compound; symmetry; observed; functional; remark; energy of formation [eV per atom]
hexagonal dicobalt germanide; -; -; BEEF-vdW; -; -0.05
Rb3SeO4F; I4/mcm; -; SevenNet-0 (machine-learned potential); -; -1.72
Hf2MoSi2; C2/m; -; DFT-PBEsol; -; -0.69
V-W-Cr compound V5W2Cr; I4/mmm, no. 139; -; SevenNet-0 (machine-learned potential); -; -0.19
In4Al3P4Bi3; R3m, no. 160; -; DFT-PBEsol; -; -0.07
WMo3P6Sb2; Cm; -; DFT-HSE06; doubtful: it includes the strain energy of another functional's geometry; -0.35
Sc-Zn compound Sc2Zn; I4/mmm, no. 139; -; RPA@r²SCAN; -; -0.22
Lu2Co2O3Se2; I4/mmm, no. 139; -; DFT-PBEsol; not the ground state; -1.80
Ca3V2O7; I4/mmm; -; DFT (LDA); doubtful: it includes the strain energy of another functional's geometry; -3.17
Sn7Ge6Si; R3m, no. 160; -; DFT-r2SCAN; -; 0.07
Np-Ir compound NpIr2; R-3m, no. 166; -; DFT (LDA); -; -0.20
niobium ruthenium platinum silicide Nb4Ru3PtSi8; I-42m, no. 121; -; PET-OMat-S (machine-learned potential); -; -0.42
TaGeBi; P4/nmm, no. 129; -; DFT-PBEsol; -; -0.03
Mg3Pd3P4; P-43m; -; DFT-r2SCAN; -; -0.41
Zr-Ti-Ga compound Zr3Ti3Ga2; P-6m2, no. 187; -; DFT-HSE06; doubtful: it includes the strain energy of another functional's geometry; -0.27
WTa2S4Se2; P-6m2, no. 187; -; DFT (LDA); doubtful: it includes the strain energy of another functional's geometry; -1.02
FeCuGe; Cmcm; -; GAM; doubtful: it includes the strain energy of another functional's geometry; 0.00
Li2V2Se3S; P3m1; -; DFT (LDA); doubtful: it includes the strain energy of another functional's geometry; -1.12
Hf-Au-Ag compound HfAuAg; I4mm, no. 107; -; TM; -; -0.29
TaTi2; Fd-3m; -; MS-B86bl; -; 0.22
antimony trisulfide; R-3c, no. 167; Sb2S3 (Pnma): formation enthalpy = -36 kcal/mol (298 K); DFT-PBEsol; doubtful: it relaxed to a cell whose proportions differ from the given one's by over 8%; -0.21
chromium platinum selenide CrPt3Se8; C2/m, no. 12; -; OFR2; doubtful: it includes the strain energy of another functional's geometry; -0.46
Y-Pt-Pb compound YPt2Pb; P63/mmc, no. 194; -; DFT-PBEsol; -; -0.78
thallium nickel scandium fluoride TlNiScF6; P312, no. 149; -; TPSS; doubtful: it includes the strain energy of another functional's geometry; -2.73
yttrium tantalum niobium germanide Y2TaNb3Ge4; C222, no. 21; -; DFT-PBEsol; -; -0.64
barium tantalum oxide Ba2TaO4; I4/mmm, no. 139; -; DFT-PBEsol; -; -2.89
Ta-Ru-Co-Al compound TaRuCoAl; Pmmm, no. 47; -; DFT-HSE06; doubtful: it includes the strain energy of another functional's geometry; -0.63
Sc-Ti-Cu compound ScTiCu; P-62m, no. 189; -; DFT-r2SCAN; -; -0.09
Bi4SSeTe4; Cm, no. 8; -; DFT (LDA); doubtful: it includes the strain energy of another functional's geometry; -0.22
In3LaAs2; P-3m1; -; DFT-PBEsol; -; -0.38
uranium nickel germanide UNi2Ge2; I4/mmm, no. 139; -; DFT-HSE06; -; -0.69
AgAuZnSiTe4; I-4; -; PET-MAD-S 1.6 (machine-learned potential); -; -0.18